Computed values

| Crystal | Case | Method | Remark | Result |
|---|---|---|---|---|
| B2H6 over fluorinated β-Ga2O3(010) bearing F at 2.9 nm⁻² in terminal and 8.7 nm⁻² in bridging sites | coverage 0.73 per nm², intact | r²SCAN+rVV10 | the surface is metastable, as it has a lower form | shortest bond from adsorbate H to surface Ga 1.88 Å; largest adsorption-induced change in B-H bond length 0.037 Å |
| SiH4 on an initially clean (110) surface of GaSb | coverage 0.63 per nm², intact | r²SCAN+rVV10 | - | shortest bond from adsorbate H to surface Ga 2.16 Å; largest adsorption-induced change in Si-H bond length 0.027 Å |